First-principles data

rev-vdW-DF2 predicts that CN(ads) on TiN(100), mixed N–Ti termination (cell cross-section 1.07 nm^2) (remark: not checked against measurements) has a mean energy of formation per adspecies at a surface density of 6.5 nm⁻², relative to CH₄(g), NH₃(g) and H₂(g) of 2.80 eV, a mean energy of formation per adspecies at a surface density of 8.4 nm⁻², relative to CH₄(g), NH₃(g) and H₂(g) of 2.95 eV, a mean energy of formation per adspecies at a surface density of 10.2 nm⁻², relative to CH₄(g), NH₃(g) and H₂(g) of 3.28 eV and a mean energy of formation per adspecies at a surface density of 11.2 nm⁻², relative to CH₄(g), NH₃(g) and H₂(g) of 3.47 eV.
r2SCAN gives an interstitial O₂ in amorphous InGaZnO_x (In:Ga:Zn = 4:2:3) (site: beside a void, species at charge 0: triplet O₂, metal bonds: none for one O and In at 2.58 Å for the other, Fermi level: CBM, reference: O₂ gas) (remark: a learned potential made the glass; not checked against measurements, and a related check on crystals missed; without dispersion; one site in one model) a formation energy at charge 0 of 0.93 eV, a formation energy at charge -1 of 0.30 eV and a formation energy at charge -2 of -0.15 eV.
RPBE + defect scattering theory gives In incorporated on the Si sublattice in TiSi₂ (titanium disilicide) in Fddd, orthorhombic (lattice parameters ordered a < b < c) (remark: not checked against measurements) an orientationally averaged specific residual resistivity (dilute limit) of 5.98 μΩ cm per at.%.
optB88-vdW//rev-vdW-DF2 gives the reaction Ir(MeCp)(cod)* → Ir(cyclo[CCH2CH2CHCHCH2CH2CH])(MeCp)* + H* on Ir(111) precovered with 5.6 NH per nm² (1.61 nm² cell, cod: 1,5-cyclooctadiene) (remark: the same calculation in rev-vdW-DF2 missed its lab check on clean surfaces' barriers; the layer has a lower arrangement that the search missed; the search may have missed a lower arrangement of the layer) an activation energy (E_a) relative to the adsorbed reactant state of 1.23 eV.
ωB97X-D3(BJ) gives gaseous GaMe2Br⁺ (doublet, cation of: bromodimethylgallium) an E_ZPE of 1.935 eV.
rev-vdW-DF2 on r2SCAN+rVV10 geometries gives one Xe atom on free-standing monolayer h-BN with a six-atom hole (one ring) whose 6 rim atoms each carry one H (remark: r2SCAN+rVV10 missed its lab check on the few such cases measured) an adsorption energy at the physisorption minimum (negative for binding) of -0.154 eV.
PBEsol gives polar orthorhombic (Pca21) HfO₂ with Ce on 6.25% of the cation sites (film constrained in plane to the (111) net of the polar phase, biaxially strained by +3%, own lowest-energy orientation, alloy modeled by one Hf₃₀Ce₂O₆₄ SQS) (remark: not checked against measurements) a smallest pseudocubic lattice constant of 5.115 Å, an intermediate pseudocubic lattice constant of 5.119 Å and a maximum pseudocubic lattice parameter of 5.317 Å.
rev-vdW-DF2 predicts that the reaction CH3CH2CH* → CH3CH2C* + H* on Si-terminated ZrSi2(021) (axes c < a < b) (remark: not checked against measurements) has an energy of reaction with all species adsorbed separately of -0.31 eV.
HSE06 on r2SCAN geometries predicts that a Ga atom (bonded to 6 O; to 5 O without the defect; 3.82 Å from the defect) at an O vacancy holding one H (charge -1; as H on metal; the missing O was bonded to 2 Ga and 1 Zn; nearest metals Ga at 1.4 Å, Zn at 1.5 Å, Ga at 2.1 Å, Zn at 3.1 Å and Ga at 3.3 Å) in non-crystalline Ga-Zn oxide of metal composition Ga:Zn = 2:1 (remark: such values missed their lab check; a learned potential made the glass; metals trap two of the electrons, and in HSE06 such forms are almost never as stable as charge +1) has a NQCC C_Q for Ga-71 of 13.1 MHz.
r2SCAN gives C at the symmetric tilt GB in hcp Ru with boundary plane (112̄1) and tilt axis [11̄00] (interstitial solute, N/A = 2.39 nm⁻²) a nearest-neighbor C-Ru distance (shortest) of 1.93 Å, a net Bader charge of the C solute atom of -0.87 e and a solute-induced expansion normal to the boundary (relative to the clean boundary) of 0.13 Å.
r2SCAN gives Zn substituting for Al at the Σ3 (112)[1-10] symmetric tilt grain boundary in CsCl-type RuAl (1.15 solute atoms per nm²) a nearest-neighbor Zn-Ru distance (shortest) of 2.57 Å, a nearest-neighbor Zn-Al distance (shortest) of 2.63 Å, a net Bader charge of the Zn solute atom of 0.17 e and a solute-induced expansion normal to the boundary (relative to the clean boundary) of 0.00 Å.
PBE0-D3(BJ)//ωB97X-D3(BJ) gives the product complex for the gas-phase protonolysis reaction Pt(CH₂CHCH₂)₂ + CH₃OH → Pt(CH₂CHCH₂)(CH₃O) + CH₃CHCH₂ (singlet state) (remark: not checked against measurements) an enthalpy minus the summed enthalpies of the isolated reactants, all at 298 K of -9.4 kJ mol⁻¹.
optB88-vdW//rev-vdW-DF2 predicts that the fragmentation of a C6 chain adsorbed on Rh(211) into surface-bound CCCC and C2 (chain-C6: a chain of bare carbon atoms) (remark: not checked against measurements) has an energy of reaction with all species adsorbed separately of -0.67 eV.
CCSD(T)//ωB97X-D3(BJ) gives the gas-phase ion-pair formation e⁻ + TeH(NHMe) → Te(NHMe)⁺ + H⁻ + e⁻ (remark: not checked against measurements; a ground state's spin is unsure) a thermochemical threshold at 0 K of 9.53 eV.
one-shot HSE06 on r2SCAN+rVV10 orbitals and geometries predicts that a freestanding Hf₀.₅Zr₀.₅O₂ membrane with (100) faces and 6 cation layers, derived from the polar oIII polymorph (Pca2_1) (spontaneous polarization along c, Hf/Zr/Hf/Zr plane sequence, top and bottom surfaces each with 2 H₂O added per 26 Å²) (remark: not checked against measurements; sensitive to the arrangement of H; the k-mesh can miss a band edge) has an ionisation energy of the positively polarised face of 6.95 eV, an ionization potential of the negatively polarized surface of 6.86 eV, an EA of the positively polarized surface of 1.13 eV, an EA (negative polar face) of 1.05 eV and a calculated bandgap (counting any surface states) of 5.8 eV.
optB88-vdW//rev-vdW-DF2 predicts that Al(CH3)3 adsorbed on Al/Rh-terminated RhAl(110) (remark: the same calculation in rev-vdW-DF2 missed its lab check on binding energies) has a G_ads (harmonic), 10 Pa, 200 °C of -0.06 eV, a G_ads (harmonic), 10 Pa, 300 °C of 0.21 eV and a G_ads (harmonic), 10 Pa, 400 °C of 0.48 eV.
DD-RSH-CAM predicts that Cu incorporated on the Mo sublattice in 3R-molybdenum disulphide (remark: this method missed its lab check) has a maximum stable charge state of 0.00 e.
r2SCAN predicts that the 11 non-hydroxyl O atoms (those within 4 Å of the defect) at interstitial H (charge +1; as a hydroxyl; nearest metals Ga at 2.4 Å, In at 2.5 Å, Ga at 2.5 Å, In at 2.5 Å and In at 2.6 Å) in non-crystalline In-Ga oxide of metal composition In:Ga = 3:1 (remark: not checked against measurements; a learned potential made the glass; the structure isn't a minimum in HSE06; without the cell's charged background, about 0.2 eV higher per unit of positive charge) has a mean O 1s binding energy shift in the initial-state approximation, relative to the same atoms without the defect of 0.15 eV.
RPBE//rev-vdW-DF2 gives IrF₆* dissociation to IrF₅* + F* on Si-terminated IrSi(011) (cell axes ordered b < a < c) (remark: it probably has a faster way to split; the saddle is mainly another motion than the bond's breaking) an activation energy (E_a) relative to the adsorbed reactant state of 0.30 eV and an apparent activation energy relative to the gas-phase reactant of -3.12 eV.
r2SCAN+rVV10 predicts that amorphous SiO₂ bearing 4.1 OH per nm², with adsorbed CF₂ (non-dissociative adsorption, θ = 0.69 nm⁻²) (remark: one small patch, and a learned potential made the glass; the surface is metastable, as it has a lower form; at best metastable, as a reacted form is lower in r2SCAN+rVV10) has a deformation energy of the surface of 0.04 eV, a deformation energy of the adsorbate of 0.01 eV, an interaction energy (E_int) of the distorted fragments, adsorbate and surface of -0.61 eV, a change in nonlocal dispersion energy on adsorption of -0.13 eV, a ΔE_ZPE on adsorption of 0.05 eV and an ω_max of the adsorbate (harmonic) of 1276 cm^-1.
binary-encounter-Bethe (BEB) theory on Hartree-Fock orbitals with an ωB97M-V threshold gives gaseous GeHI (name: iodogermylene) (remark: not checked against measurements) an electron-impact TICS at 70 eV of 9.56 Å², an electron-impact TICS at 100 eV of 8.61 Å², an electron-impact TICS at 200 eV of 6.12 Å², an electron-impact TICS at 500 eV of 3.30 Å² and an electron-impact TICS at 1000 eV of 1.93 Å².
ωB97M-V/C-PCM//B3LYP-D4 gives the wet-etch step in which aqueous HCl breaks the Ge-O bond of Ge(GeH₃)₃-OH (a cluster representing germanium) (reactants plus 3 explicit H2O, preformed etchant complex conc. 1 M, direct non-adduct route) (remark: this method missed its lab check; the change with temperature is unreliable) a log₁₀(k_TST/s⁻¹) per bond (80 °C, [preassociated etchant] = 1 M) of 5.5.
HSE06 on r2SCAN geometries predicts that an O atom (bonded to 3 In and 1 Ga; 3.59 Å from the defect) at an O vacancy (charge 0; the missing O was bonded to 2 In and 1 Ga; nearest metals In at 1.7 Å, In at 1.8 Å, Ga at 2.4 Å, In at 3.0 Å and Ga at 3.4 Å) in amorphous oxide with a metal composition of In:Ga:Zn = 3:2:1 (remark: such values missed their lab check; a learned potential made the glass) has a C_Q (e²qQ/h) of ¹⁷O of -2.37 MHz.
ωB97X-D3(BJ) gives the transition state of the gas-phase silylation RhCl(CO)2 + SiH2Cl2 → Rh(SiHCl2)(CO)2 + HCl (singlet path, step 2 of 2) a magnitude of the imaginary vibrational frequency of 464 cm^-1, an internuclear distance R(Rh–H) of the additional bond between the two reactant fragments of 1.68 Å, an order of the additional rhodium-hydrogen bond between the two reacting species from Mayer analysis of 0.44 and a sum of Hirshfeld atomic charges Σq over the fragment from reactant 1 of 0.10 e.
r2SCAN-D4//ωB97X-D3(BJ) gives the gas-phase dissociative electron attachment e⁻ + SnH3(NiPr2) → SnH2(NiPr2) + H⁻ (remark: not checked against measurements) a thermochemical threshold at 0 K of 2.11 eV.
r2SCAN with HSE06 band edges gives Ti incorporated on the Ga sublattice in GaAs (gallium(III) arsenide) (Δμ_i = 0 for all elements, relative to the elemental phases) (remark: not checked against measurements) a formation energy (E_F = E_g/2) of 0.49 eV and a thermodynamically stable charge state at E_F = E_VBM + E_g/2 of 0.00 e.
ωB97X-D3(BJ) gives the gas-phase transition state leading from MoF₆ + SiH(NH₂)₃ to MoHF₅ + SiF(NH₂)₃ (singlet path; second reactant: a molecular model of a hydride on nitride; surface modeled: silicon nitride) an interatomic distance R(Si-F) of the incipient bond of 2.25 Å and a Mayer bond order of the developing silicon–fluorine bond of 0.21.
LAK on r2SCAN geometries gives an In atom (neighbours O at 2.12, 2.13, 2.14 and 2.16 Å; nearest metal Zn at 2.77 Å; 2.59 Å from the defect) at an O vacancy holding one H (charge 0; as H on metal; the missing O was bonded to 1 In, 1 Ga and 2 Zn; nearest metals Ga at 1.6 Å, Zn at 1.9 Å, In at 2.6 Å, Zn at 2.6 Å and Zn at 3.6 Å) in amorphous oxide with a metal composition of In:Ga:Zn = 1:3:2 (remark: a learned potential made the glass; it may ionize in a larger cell; this form is never the stable one in HSE06) a s-projected atomic spin population (PAW sphere) of 0.063 electrons, an on-site p spin magnetisation within the PAW radius of 0.053 electrons and a net spin of d character in the atom's projector augmented-wave sphere of 0.012 electrons.
harmonic transition-state theory on RPBE//rev-vdW-DF2 predicts that CHOH(ads) → CH(ads) + OH(ads) on Mo(321) has a log₁₀ of the forward rate constant k_f (s⁻¹) at 200 °C of 12.5, a log₁₀ of the forward rate constant k_f (s⁻¹) at 300 °C of 12.7, a log₁₀ of the forward rate constant k_f (s⁻¹) at 400 °C of 12.8 and a log10 of the backward rate constant in site⁻¹ s⁻¹ at 300 °C and unit coverages of -8.7.
transition-state theory with Eckart tunneling on PW6B95-D3(BJ)//ωB97X-D3(BJ) predicts that the gas-phase protolysis Pt(MeCp)(CH3)3 + H2O2 → Pt(MeCp)(CH3)2(OOH) + CH4 (remark: the same calculation in ωB97M-V missed its lab check on rates) has a log₁₀ of the second-order rate constant (cm³ molecule⁻¹ s⁻¹) in the infinite-pressure limit at 100 °C of -37.8, a log₁₀ of the second-order rate constant (cm³ molecule⁻¹ s⁻¹) in the infinite-pressure limit at 200 °C of -33.1, a log₁₀ of the second-order rate constant (cm³ molecule⁻¹ s⁻¹) in the infinite-pressure limit at 300 °C of -29.9 and a log₁₀ of the second-order rate constant (cm³ molecule⁻¹ s⁻¹) in the infinite-pressure limit at 400 °C of -27.6.
ωB97M-V//ωB97X-D3(BJ) gives the GaH₂ + I channel of gas-phase GaH₂I dissociation (remark: not checked against measurements) a 0 K bond dissociation energy of 3.19 eV.
HSE06 gives interstitial H near the interface of amorphous HfO2 on amorphous InGaZn4O7 (6.4 Å into the amorphous InGaZn4O7 from interface 2, bonded to 1 O at charge +1, bonded to 1 Ga at charge -1) (remark: one site in one model; one charge is only metastable; this method missed its lab check; includes rebonding) a mass-weighted atomic displacement on charge capture or emission, ΔQ (+1/-1) of 18.8 amu^½ Å.